We ran r2SCAN on FeOs (space group Pm-3m) and found that its energy of formation is 0.13 eV/atom. When La32CTe23 (space group I-4) is calculated with r2SCAN, the volume is 31.7 Å³/atom. When Ga5IrSi3O15 (space group P21/m) (carriers: electrons) is calculated with HSE06 with spin-orbit coupling where it matters, at 300 K, the density-of-states mass of the electrons in HSE06 is 0.40 mₑ. We ran r2SCAN on a (001)-oriented surface of KHf4Nb2N9 (space group C2) (remark: may be polar) and found that its surface energy is 0.71 J/m2. We ran r2SCAN on a (103)-oriented surface of CuAu2 (space group I4/mmm) and found that its work function is 5.05 eV. We ran r2SCAN on a (111)-oriented surface of cupric selenide (space group F-43m) and found that its surface energy is 0.40 J/m2. We ran r2SCAN on the (211) surface of Pd2MnIn (space group Fm-3m) and found that its work function is 4.26 eV. When ZnBe4S5 (space group P21) is calculated with r2SCAN, the electrons' distance to the next band at their edge is 0.12 eV, the holes' least distance to the next band, among the states near their edge is 0.00 eV, the hole mass in the lightest direction is 0.97 mₑ, the hole mass in the heaviest direction is 1.41 mₑ, the distance from the holes' edge to the other spin's is 0.00 eV and the holes' distance to the next band at their edge is 0.00 eV. When Ba3YIn2O4 (space group P-42m) is calculated with r2SCAN, the shear modulus is 29 GPa and the Young's modulus is 72 GPa. When a (101)-oriented surface of In2SbAs (space group I-42d) is calculated with r2SCAN+rVV10, the surface energy is 0.75 J/m2. We ran r2SCAN on Li4GeSiO6 (space group Pmn21) and found that its theoretical band gap is 5.06 eV. We ran r2SCAN on YbHf2N2 (space group R-3m) and found that its volume is 15.0 Å³/atom. When Ni6IrZn3Al2 (space group P1) is calculated with r2SCAN, the density is 9.33 g/cm³, the energy above competing phases is 62 meV/atom, the cohesive energy is 4.27 eV/atom and the states at Fermi level is 0.42 per eV per atom. When SrSiN2 (space group P21/c) is calculated with r2SCAN, the mean surface energy of the equilibrium shape is 1.12 J/m², the share of the equilibrium shape on its main form of face is 43 %, the flatness of the equilibrium shape is 2, the elongation of the equilibrium shape is 1.16, the sphericity of the equilibrium shape is 0.84 and the formation energy of a 5 nm particle is -1.253 eV per atom. When a hydrogen interstitial in Ga3Al4SbAs6 (space group Imm2) is calculated with the study of a defect (r2SCAN, against HSE06's band edges), the defect's formation energy in mid-gap, under the growth that favours it is 1.55 eV. When a neutral nitrogen vacancy in V3N2 (space group R-3c) is calculated with r2SCAN with the RPA's correction, the energy of a vacancy of N with the RPA's correction is 2.08 eV. We ran r2SCAN+rVV10 on Cs2Ge2SiO7 (space group C2/c) and found that its energy of formation is -2.23 eV/atom. We ran r2SCAN+rVV10 on AuAlS2 (space group R-3m) and found that its energy of formation is -0.85 eV/atom. When Nb3SeS4 (space group R3m) is calculated with r2SCAN (remark: the magnetic order is undecided), the largest atomic moment is 0.97 μB, the magnetisation is 0.05 T, the size of the spin polarisation at Fermi level is 39 % and the lead of parallel spins over the best other order is 0.0 meV per magnetic atom. When Zr8AgAl2Pb4N4 (space group Pmm2) is calculated with r2SCAN, the density is 8.02 g/cm³, the cohesive energy is 5.45 eV/atom and the states at Fermi level is 0.298 per eV per atom. When CaSc2Hf2N5 (space group C2/m) is calculated with r2SCAN, the density is 7.73 g/cm³, the energy above competing phases is 26 meV/atom, the cohesive energy is 6.70 eV/atom and the states at Fermi level is 0.14 per eV per atom. We ran r2SCAN on Sc2Ti3C2N3 (space group I4/mmm) and found that its energy of formation is -1.62 eV/atom. We ran r2SCAN+rVV10 on Cs2PbC14Bi6 (space group P-3) and found that its density is 6.37 g/cm³, its energy above competing phases is 101 meV/atom, its cohesive energy is 5.56 eV/atom and its states at Fermi level is 0.11 per eV per atom. When Li2ZnSiSe2S2 (space group Pmn21) is calculated with r2SCAN, the energy of formation is -1.08 eV/atom. When a (11-1)-oriented surface of PtRuP8F24 (space group C2) is calculated with r2SCAN+rVV10 (remark: perhaps lowered by a distortion), the surface energy is 0.09 J/m2. When Ca4Pd16Al4B (space group P4/mmm) (NSP calculation) is calculated with r2SCAN, the energy of formation is -0.79 eV/atom. We ran r2SCAN on Ag2CuSeBr2 (space group Imm2) and found that its energy of formation is -0.28 eV/atom. We ran r2SCAN on LiAc2AgO4 (space group P4/mmm) and found that its net moment is 0.00 μB/atom. When Ra2SnO4 (space group I4/mmm) is calculated with r2SCAN, the net moment is 0.00 μB/atom. When Ba2PdH4 (space group Pnma) is calculated with DD-RSH-CAM with spin-orbit coupling, the theoretical excess of the least direct gap over the band gap by DD-RSH-CAM is 0.47 eV. When a (111)-oriented surface of ZrCrSi (space group P4/nmm) is calculated with r2SCAN, the surface energy is 1.85 J/m2. We ran r2SCAN on ScGa3N4 (space group Pmn21) and found that its theoretical band gap is 2.98 eV.